First-principles data

InAs (F-43m) with 6.25% of the As atoms replaced by Ge (1.1×10²¹ cm⁻³), regular array of uncharged dopant atoms, r2SCAN+rVV10-optimized cell of the undoped host, spin-orbit effects omitted by TASK on r2SCAN geometries (remark: not checked against measurements) → Fermi-surface band velocity as a fraction of the undoped band's, corrected for folding by the dopant superlattice 1.04, spectral weight of the unfolded band at the Fermi surface 74 %, Ge band character at E_F 14 %, contribution of the replaced host atom to the band at the Fermi surface before doping 4.6 %
F-43m InP host with sulfur incorporated at 3.12% of the phosphorus lattice positions (6.1×10²⁰ cm⁻³), regular array of uncharged dopant atoms, r2SCAN+rVV10-optimized cell of the undoped host, spin-orbit effects omitted by HSE06 on r2SCAN geometries (remark: not checked against measurements) → Fermi-surface band velocity as a fraction of the undoped band's, corrected for folding by the dopant superlattice 0.98, spectral weight of the unfolded band at the Fermi surface 97 %, S band character at E_F 2.3 %, contribution of the replaced host atom to the band at the Fermi surface before doping 1.3 %
zinc-blende SiC (3C, F-43m) with 6.25% Sb substitution on the Si sublattice (3.0×10²¹ dopants/cm³), neutral dopants on a regular lattice, r2SCAN cell of the dopant-free crystal, SOC off by TASK on r2SCAN geometries (remark: not checked against measurements) → Fermi-surface band velocity as a fraction of the undoped band's, corrected for folding by the dopant superlattice 0.99, spectral weight of the unfolded band at the Fermi surface 99 %, Sb band character at E_F 14 %, contribution of the replaced host atom to the band at the Fermi surface before doping 4.7 %
InGaZnO4 (R3m) with Sr on 25% of the Zn sites (3.1×10²¹ cm⁻³), crystal with Ga and Zn in separate layers, periodic array of neutral dopants, at the undoped r2SCAN lattice, no spin-orbit coupling by HSE06 on r2SCAN geometries (remark: not checked against measurements) → zone-folding-corrected conduction-band group velocity relative to the undoped band's, at the Fermi level that one electron per dopant would give 1, fraction of spectral weight remaining in the unfolded conduction band at the one-electron-per-dopant filling level 90 %, strontium admixture in the conduction band at the level reached if each dopant gave one electron 1.1 %, conduction-band character from the original atom on the dopant site before substitution, at the one-electron-per-dopant Fermi level 2.0 %
Si (Fd-3m) with In on 3.12% of the Si sites (1.5×10²¹ cm⁻³), periodic array of neutral dopants, at the undoped r2SCAN lattice, no spin-orbit coupling by HSE06 on r2SCAN geometries (remark: not checked against measurements; the mass is rough, as the band is strongly mixed) → Fermi-surface band velocity as a fraction of the undoped band's, corrected for folding by the dopant superlattice 1
heavily lutetium-doped In₂O₃ (Ia-3) with 6.25% indium-site substitution (1.9×10²¹ cm⁻³), ordered array of neutral impurities, 6 nearest-neighbor O, pure host's r2SCAN lattice, local symmetry 2, spin-orbit coupling neglected by TASK on r2SCAN geometries (remark: not checked against measurements; another form is close in energy, and other methods may prefer it) → zone-folding-corrected conduction-band group velocity relative to the undoped band's, at the Fermi level that one electron per dopant would give 0.99, fraction of spectral weight remaining in the unfolded conduction band at the one-electron-per-dopant filling level 96 %, lutetium admixture in the conduction band at the level reached if each dopant gave one electron 1.2 %, conduction-band character from the original atom on the dopant site before substitution, at the one-electron-per-dopant Fermi level 3.3 %
4H-SiC (P63mc) at a substitutional Te doping level of 7.6×10²⁰/cm³ (1.56% of Si lattice sites), neutral dopant in a periodic supercell, hexagonal site with 4 C neighbors, undoped r2SCAN lattice parameters, 3m site symmetry, without SOC by r2SCAN meta-GGA (remark: not checked against measurements; another form is close in energy, and other methods may prefer it) → zone-folding-corrected conduction-band group velocity relative to the undoped band's, at the Fermi level that one electron per dopant would give 0.96, fraction of spectral weight remaining in the unfolded conduction band at the one-electron-per-dopant filling level 77 %, tellurium admixture in the conduction band at the level reached if each dopant gave one electron 5.4 %, conduction-band character from the original atom on the dopant site before substitution, at the one-electron-per-dopant Fermi level 1.2 %
ZnO:Cd (P63mc, [Cd] = 2.6×10²¹ cm⁻³, 6.25% of Zn sites), neutral dopants on a regular lattice, r2SCAN cell of the dopant-free crystal, SOC off by HSE06 on r2SCAN geometries (remark: not checked against measurements) → zone-folding-corrected conduction-band group velocity relative to the undoped band's, at the Fermi level that one electron per dopant would give 0.99, fraction of spectral weight remaining in the unfolded conduction band at the one-electron-per-dopant filling level 97 %, cadmium admixture in the conduction band at the level reached if each dopant gave one electron 6.7 %, conduction-band character from the original atom on the dopant site before substitution, at the one-electron-per-dopant Fermi level 2.7 %